At the Boltzmann equation in r2SCAN+rVV10 level, FeSi-type GeRu shows a share of the lattice thermal conductivity that is tunnelling between modes at 300 K by the Boltzmann equation in r2SCAN of 1.70 %, a ratio of the best direction's lattice thermal conductivity to the worst's at 300 K by the Boltzmann equation in r2SCAN of 1.00, a lattice thermal conductivity in its worst direction at 300 K by the Boltzmann equation in r2SCAN of 9.19 W/(m K), a mean width of the phonons, as a share of their frequency, in r2SCAN with dispersion forces at 300 K of 0.7 % and a mean lattice thermal conductivity at 300 K by the Boltzmann equation in r2SCAN of 9.19 W/(m K).

At the Boltzmann equation in r2SCAN level, Ag2SiTe4Zn in I-4 shows a share of the lattice thermal conductivity that is tunnelling between modes at 300 K by the Boltzmann equation in r2SCAN of 6.85 %, a ratio of the lattice thermal conductivity in r2SCAN at 300 K in the best direction to that in the worst of 1.06, a lattice thermal conductivity in r2SCAN at 300 K in the worst direction of 1.21 W/(m K), a mean width of the phonons, as a share of their frequency, in r2SCAN at 300 K of 3.8 % and a mean lattice thermal conductivity at 300 K by the Boltzmann equation in r2SCAN of 1.26 W/(m K).

At the Boltzmann equation in r2SCAN level, high-temperature clinoenstatite (MgO3Si) in C2/c shows a share of the lattice thermal conductivity that is tunnelling between modes at 300 K by the Boltzmann equation in r2SCAN of 7.48 %, a ratio of the best direction's lattice thermal conductivity to the worst's at 300 K by the Boltzmann equation in r2SCAN of 1.97, a lattice thermal conductivity in its worst direction at 300 K by the Boltzmann equation in r2SCAN of 6.16 W/(m K), a mean width of the phonons, as a share of their frequency, at 300 K by the Boltzmann equation in r2SCAN of 1.49 % and a mean lattice thermal conductivity at 300 K by the Boltzmann equation in r2SCAN of 8.36 W/(m K). Measurements on MgO3Si (enstatite, Pbca) find a thermal conductivity of 4.34 W/(m K) (293 K).

At the Boltzmann equation in r2SCAN level, LaVN3 in P1 shows a share of the lattice thermal conductivity that is tunnelling between modes at 300 K by the Boltzmann equation in r2SCAN of 3.09 %, a ratio of the best direction's lattice thermal conductivity to the worst's at 300 K by the Boltzmann equation in r2SCAN of 1.66, a lattice thermal conductivity in its worst direction at 300 K by the Boltzmann equation in r2SCAN of 5.27 W/(m K), a mean width of the phonons, as a share of their frequency, at 300 K by the Boltzmann equation in r2SCAN of 1.54 % and a mean lattice thermal conductivity at 300 K by the Boltzmann equation in r2SCAN of 6.85 W/(m K).

According to Boltzmann equation in r2SCAN, Mg2N8Si5 in Cc has a share of the lattice thermal conductivity that is tunnelling between modes at 300 K by the Boltzmann equation in r2SCAN of 8.58 %, a ratio of the best direction's lattice thermal conductivity to the worst's at 300 K by the Boltzmann equation in r2SCAN of 1.78, a lattice thermal conductivity in its worst direction at 300 K by the Boltzmann equation in r2SCAN of 6.64 W/(m K), a mean width of the phonons, as a share of their frequency, at 300 K by the Boltzmann equation in r2SCAN of 1.55 % and a mean lattice thermal conductivity in r2SCAN at 300 K of 9.13 W/(m K).

At the Boltzmann equation in r2SCAN level, AgLaO2 in R-3m shows a share of the lattice thermal conductivity that is tunnelling between modes at 300 K by the Boltzmann equation in r2SCAN of 1.33 %, a ratio of the best direction's lattice thermal conductivity to the worst's at 300 K by the Boltzmann equation in r2SCAN of 1.19, a lattice thermal conductivity in its worst direction at 300 K by the Boltzmann equation in r2SCAN of 7.95 W/(m K), a mean width of the phonons, as a share of their frequency, at 300 K by the Boltzmann equation in r2SCAN of 2.65 %, a mean lattice thermal conductivity at 300 K by the Boltzmann equation in r2SCAN of 8.45 W/(m K) and a mean lattice thermal conductivity in r2SCAN at 300 K in grains of 20 nm of 3.32 W/(m K).

At the Boltzmann equation in r2SCAN level, O4Sn2Ti in P42/mbc shows a share of the lattice thermal conductivity that is tunnelling between modes at 300 K by the Boltzmann equation in r2SCAN of 17.49 %, a ratio of the lattice thermal conductivity in r2SCAN at 300 K in the best direction to that in the worst of 2.76, a lattice thermal conductivity in r2SCAN at 300 K in the worst direction of 2.04 W/(m K), a mean width of the phonons, as a share of their frequency, in r2SCAN at 300 K of 5.9 % and a mean lattice thermal conductivity at 300 K by the Boltzmann equation in r2SCAN of 3.24 W/(m K).

At the Boltzmann equation in r2SCAN level, Gd6NiTe2 in P-62m shows a share of the lattice thermal conductivity that is tunnelling between modes at 300 K by the Boltzmann equation in r2SCAN of 5.23 % and a mean width of the phonons, as a share of their frequency, at 300 K by the Boltzmann equation in r2SCAN of 1.16 %.

At the Boltzmann equation in r2SCAN level, Ca2P2Se6 in P21/c shows a share of the lattice thermal conductivity that is tunnelling between modes at 300 K by the Boltzmann equation in r2SCAN of 18.44 %, a ratio of the best direction's lattice thermal conductivity to the worst's at 300 K by the Boltzmann equation in r2SCAN of 1.27, a lattice thermal conductivity in its worst direction at 300 K by the Boltzmann equation in r2SCAN of 0.78 W/(m K), a mean width of the phonons, as a share of their frequency, at 300 K by the Boltzmann equation in r2SCAN of 3.08 %, a mean lattice thermal conductivity at 300 K by the Boltzmann equation in r2SCAN of 0.92 W/(m K) and a mean lattice thermal conductivity in r2SCAN at 300 K in grains of 20 nm of 0.555 W/(m K).

At the Boltzmann equation in r2SCAN level, BiGdTe in P4/nmm shows a share of the lattice thermal conductivity that is tunnelling between modes at 300 K by the Boltzmann equation in r2SCAN of 3.10 % and a mean width of the phonons, as a share of their frequency, at 300 K by the Boltzmann equation in r2SCAN of 1.39 %.

According to Boltzmann equation in r2SCAN, Ca2O8Sn3 in C2/m has a share of the lattice thermal conductivity that is tunnelling between modes at 300 K by the Boltzmann equation in r2SCAN of 2.56 %, a ratio of the best direction's lattice thermal conductivity to the worst's at 300 K by the Boltzmann equation in r2SCAN of 1.75, a lattice thermal conductivity in its worst direction at 300 K by the Boltzmann equation in r2SCAN of 7.33 W/(m K), a mean width of the phonons, as a share of their frequency, at 300 K by the Boltzmann equation in r2SCAN of 1.28 % and a mean lattice thermal conductivity in r2SCAN at 300 K of 10.5 W/(m K).

At the Boltzmann equation in r2SCAN level, stillwellite-type BNdO5Si in P31 shows a share of the lattice thermal conductivity that is tunnelling between modes at 300 K by the Boltzmann equation in r2SCAN of 8.09 %, a ratio of the best direction's lattice thermal conductivity to the worst's at 300 K by the Boltzmann equation in r2SCAN of 1.62, a lattice thermal conductivity in r2SCAN at 300 K in the worst direction of 3.79 W/(m K), a mean width of the phonons, as a share of their frequency, at 300 K by the Boltzmann equation in r2SCAN of 1.52 % and a mean lattice thermal conductivity at 300 K by the Boltzmann equation in r2SCAN of 4.57 W/(m K).

At the Boltzmann equation in r2SCAN level, MgAl2SiN4 in I-42m shows a share of the lattice thermal conductivity that is tunnelling between modes at 300 K by the Boltzmann equation in r2SCAN of 0.15 %, a ratio of the best direction's lattice thermal conductivity to the worst's at 300 K by the Boltzmann equation in r2SCAN of 1.06, a lattice thermal conductivity in its worst direction at 300 K by the Boltzmann equation in r2SCAN of 119.09 W/(m K), a mean width of the phonons, as a share of their frequency, at 300 K by the Boltzmann equation in r2SCAN of 0.23 % and a mean lattice thermal conductivity in r2SCAN at 300 K of 124.0 W/(m K).

At the Boltzmann equation in r2SCAN level, AgDyO2 in R-3m shows a share of the lattice thermal conductivity that is tunnelling between modes at 300 K by the Boltzmann equation in r2SCAN of 0.83 %, a ratio of the lattice thermal conductivity in r2SCAN at 300 K in the best direction to that in the worst of 1.15, a lattice thermal conductivity in r2SCAN at 300 K in the worst direction of 11.39 W/(m K), a mean width of the phonons, as a share of their frequency, in r2SCAN at 300 K of 2.0 % and a mean lattice thermal conductivity at 300 K by the Boltzmann equation in r2SCAN of 11.95 W/(m K).

At the Boltzmann equation in r2SCAN level, Al2AsCuSe2 in I-4m2 shows a share of the lattice thermal conductivity that is tunnelling between modes at 300 K by the Boltzmann equation in r2SCAN of 1.06 %, a ratio of the best direction's lattice thermal conductivity to the worst's at 300 K by the Boltzmann equation in r2SCAN of 2.07, a lattice thermal conductivity in its worst direction at 300 K by the Boltzmann equation in r2SCAN of 4.77 W/(m K), a mean width of the phonons, as a share of their frequency, at 300 K by the Boltzmann equation in r2SCAN of 1.38 %, a mean lattice thermal conductivity at 300 K by the Boltzmann equation in r2SCAN of 8.18 W/(m K) and a mean lattice thermal conductivity in r2SCAN at 300 K in grains of 20 nm of 2.4 W/(m K).

At the Boltzmann equation in r2SCAN level, Ca3GdTe4 in Pmmm shows a share of the lattice thermal conductivity that is tunnelling between modes at 300 K by the Boltzmann equation in r2SCAN of 1.34 % and a mean width of the phonons, as a share of their frequency, in r2SCAN at 300 K of 1.2 %.

At the Boltzmann equation in r2SCAN level, S2Sc2Se in Immm shows a share of the lattice thermal conductivity that is tunnelling between modes at 300 K by the Boltzmann equation in r2SCAN of 1.46 %, a ratio of the best direction's lattice thermal conductivity to the worst's at 300 K by the Boltzmann equation in r2SCAN of 1.73, a lattice thermal conductivity in its worst direction at 300 K by the Boltzmann equation in r2SCAN of 7.43 W/(m K), a mean width of the phonons, as a share of their frequency, in r2SCAN at 300 K of 1.4 % and a mean lattice thermal conductivity at 300 K by the Boltzmann equation in r2SCAN of 9.99 W/(m K).

According to Boltzmann equation in r2SCAN, Mo2O12P2Sr in P21/c has a share of the lattice thermal conductivity that is tunnelling between modes at 300 K by the Boltzmann equation in r2SCAN of 18.43 %, a ratio of the best direction's lattice thermal conductivity to the worst's at 300 K by the Boltzmann equation in r2SCAN of 2.16, a lattice thermal conductivity in its worst direction at 300 K by the Boltzmann equation in r2SCAN of 1.39 W/(m K), a mean width of the phonons, as a share of their frequency, at 300 K by the Boltzmann equation in r2SCAN of 2.26 % and a mean lattice thermal conductivity in r2SCAN at 300 K of 1.95 W/(m K).

At the Boltzmann equation in r2SCAN level, InO4Sb in P2/c shows a share of the lattice thermal conductivity that is tunnelling between modes at 300 K by the Boltzmann equation in r2SCAN of 1.43 %, a ratio of the best direction's lattice thermal conductivity to the worst's at 300 K by the Boltzmann equation in r2SCAN of 1.42, a lattice thermal conductivity in its worst direction at 300 K by the Boltzmann equation in r2SCAN of 14.41 W/(m K), a mean width of the phonons, as a share of their frequency, at 300 K by the Boltzmann equation in r2SCAN of 0.88 % and a mean lattice thermal conductivity in r2SCAN at 300 K of 17.21 W/(m K).

At the Boltzmann equation in r2SCAN+rVV10 level, zinc-blende PoZn shows a share of the lattice thermal conductivity that is tunnelling between modes at 300 K by the Boltzmann equation in r2SCAN of 0.88 %, a ratio of the best direction's lattice thermal conductivity to the worst's at 300 K by the Boltzmann equation in r2SCAN of 1.00, a lattice thermal conductivity in its worst direction at 300 K by the Boltzmann equation in r2SCAN of 10.98 W/(m K), a mean width of the phonons, as a share of their frequency, at 300 K by the Boltzmann equation in r2SCAN of 0.97 % and a mean lattice thermal conductivity at 300 K by the Boltzmann equation in r2SCAN of 10.98 W/(m K).

At the Boltzmann equation in r2SCAN level, α-AgGaO2 in R-3m shows a share of the lattice thermal conductivity that is tunnelling between modes at 300 K by the Boltzmann equation in r2SCAN of 0.73 %, a ratio of the best direction's lattice thermal conductivity to the worst's at 300 K by the Boltzmann equation in r2SCAN of 1.41, a lattice thermal conductivity in its worst direction at 300 K by the Boltzmann equation in r2SCAN of 20.51 W/(m K), a mean width of the phonons, as a share of their frequency, at 300 K by the Boltzmann equation in r2SCAN of 1.49 %, a mean lattice thermal conductivity at 300 K by the Boltzmann equation in r2SCAN of 23.34 W/(m K) and a mean lattice thermal conductivity in r2SCAN at 300 K in grains of 50 nm of 12.1 W/(m K).

According to Boltzmann equation in r2SCAN, Ga2GeS in I-42d has a share of the lattice thermal conductivity that is tunnelling between modes at 300 K by the Boltzmann equation in r2SCAN of 2.18 %, a ratio of the best direction's lattice thermal conductivity to the worst's at 300 K by the Boltzmann equation in r2SCAN of 1.00, a lattice thermal conductivity in its worst direction at 300 K by the Boltzmann equation in r2SCAN of 9.35 W/(m K), a mean width of the phonons, as a share of their frequency, at 300 K by the Boltzmann equation in r2SCAN of 1.60 % and a mean lattice thermal conductivity in r2SCAN at 300 K of 9.36 W/(m K).

According to Boltzmann equation in r2SCAN+rVV10, AgMgInTe3 in Cm has a share of the lattice thermal conductivity that is tunnelling between modes at 300 K by the Boltzmann equation in r2SCAN of 3.24 %, a ratio of the best direction's lattice thermal conductivity to the worst's at 300 K by the Boltzmann equation in r2SCAN of 1.25, a lattice thermal conductivity in its worst direction at 300 K by the Boltzmann equation in r2SCAN of 1.59 W/(m K), a mean width of the phonons, as a share of their frequency, at 300 K by the Boltzmann equation in r2SCAN of 3.08 % and a mean lattice thermal conductivity in r2SCAN with dispersion forces at 300 K of 1.75 W/(m K).

At the Boltzmann equation in r2SCAN level, chalcopyrite AgAlSe2 in I-42d shows a share of the lattice thermal conductivity that is tunnelling between modes at 300 K by the Boltzmann equation in r2SCAN of 14.90 %, a ratio of the best direction's lattice thermal conductivity to the worst's at 300 K by the Boltzmann equation in r2SCAN of 1.28, a lattice thermal conductivity in its worst direction at 300 K by the Boltzmann equation in r2SCAN of 0.72 W/(m K), a mean width of the phonons, as a share of their frequency, at 300 K by the Boltzmann equation in r2SCAN of 4.43 % and a mean lattice thermal conductivity in r2SCAN at 300 K of 0.90 W/(m K).